* O vacancy with 2 added F atoms near the amorphous HfO$_{2}$/amorphous In$_{3}$GaZn$_{2}$O$_{8}$ interface, distance from interface 2 into the amorphous HfO$_{2}$: 0.0 Å: DFT-HSE06 (remark: one site in one model) net spin moment (charge state 0) 0.00 μB
* gaseous GaH2Me, name: dihydrido(methyl)gallium: PBE0-D3(BJ)//ωB97X-D3(BJ) vertical ionization energy 10.25 eV
* amorphous oxide with a metal composition of In:Ga:Zn = 1:1:2, Zn atom (bonded to 4 O; 3.57 Å from the defect) at interstitial H (charge -1; as H on metal; nearest metals Zn at 1.5 Å, In at 2.0 Å, In at 3.3 Å, Zn at 3.6 Å and In at 3.7 Å): LAK on r²SCAN geometries (remark: such values missed their lab check; a learned potential made the glass; usually not the lowest form at this charge; includes a lasting rearrangement of the glass) quadrupole coupling C_Q of ⁶⁷Zn -22.0 MHz
* β-Ga$_{2}$O$_{3}$ (No. 12), O vacancy, O site, CN = 4, q = +2, N$_{def}$ = 1e20 cm^-3, no phonon-carrier scattering, directional avg.: PBEsol (partly with r²SCAN force constants) + T-matrix and Boltzmann transport (remark: the same calculation in r2SCAN missed its lab check on dopants that give free carriers; the defect's scattering is probably a little low; a lower structure may have been missed; this charge state may not be the stable one) lattice thermal conductivity at 300 K (free paths limited by boundaries to 20 nm) 4.97 W/(m K), lattice thermal conductivity at 300 K (free paths limited by boundaries to 100 nm) 7.68 W/(m K), lattice thermal conductivity at 300 K (free paths limited by boundaries to 1000 nm) 11.4 W/(m K)
* gaseous Ta(SH)4⁻, singlet, anion of: tetrakis(sulfanyl)tantalum: ωB97X-D3(BJ) (remark: a ground state's spin is unsure) Hirshfeld charge on the Ta atom 0.20 e, least positive Hirshfeld charge on one sulfanyl ligand -0.32 e, most positive Hirshfeld charge on one sulfanyl ligand -0.29 e
* zincblende ZnSe (No. 216), fluorine substituting for selenium: DFT-r2SCAN distance from the F atom to its nearest neighbour, Zn (charge +1) 2.02 Å, displacement of the F atom from the lattice site (charge +1) 0.64 Å
* LuSi (amorphous), melt-quenched, frozen ions: PBEsol + Kubo-Greenwood (remark: the same calculation in r2SCAN missed its lab check on glasses; a learned potential made the glass) residual resistivity 242 μΩ cm
* rutile-phase TiO$_{2}$, epitaxial (111) film, 25% of the misfit to WO$_{2}$ accommodated elastically, space group C2/c, undistorted rutile axes with a ≤ b: r²SCAN+rVV10 (remark: not checked against measurements; from finite fields, so perhaps 2-3% low) optical permittivity along a 6.14, optical permittivity along b 6.14, optical permittivity along c 7.54
* Σ = 5 (310) symmetric tilt boundary about [001] in fcc copper decorated with substitutional tellurium, one Te atom per 0.20 nm² of GB area, tension normal to the GB at 0 K, lateral lattice parameters fixed, 40-site bicrystal, minimum width 3.6 Å, GB spacing 12 Å, strain relative to the length of the clean bicrystal: DFT-r2SCAN (remark: not fully relaxed) radius of the largest void, to the nearest nucleus (at 18% strain) 2.6 Å, largest lateral slip between neighbouring atoms (at 18% strain) 0.6 Å
* dipolar dissociation (DD) channel e⁻ + SiF$_{2}$(NH$_{2}$) → F⁻ + [SiF(NH$_{2}$)]⁺ + e⁻ (gas phase): PBE0-D3(BJ)//ωB97X-D3(BJ) (remark: not checked against measurements) thermochemical threshold energy at 0 K 10.50 eV
* bare amorphous InGaZnO$_{4}$ substrate, O atom (in OH; bonded to H, and to Ga and In of the surface) of reacted H2O (split into OH (on Ga and In) and H (on O)), surface concentration Γ = 0.86 nm⁻²: PBEsol ΔSCF on r²SCAN+rVV10 geometries (remark: its lab check passed, but had no case like this; one small patch, and a learned potential made the glass; other products may be lower) core-level O 1s binding energy (from the vacuum level of the adsorbate-free surface, calibrated to one measured line) 538.33 eV, core-level O 1s binding-energy shift (relative to the substrate's own line) 2.24 eV
* AuCu3-type ScGa$_{3}$, grain-boundary-free, perfectly rough surfaces (p = 0), orientationally averaged: RPBE + a Boltzmann size-effect model (remark: not checked against measurements; its bulk resistivity comes from a calculation that missed its lab check) thin-film resistivity at 295 K (5 nm thick) 23.2 μΩ cm, thin-film resistivity at 295 K (10 nm thick) 18.6 μΩ cm, thin-film resistivity at 295 K (20 nm thick) 16.3 μΩ cm, thin-film resistivity at 295 K (50 nm thick) 14.9 μΩ cm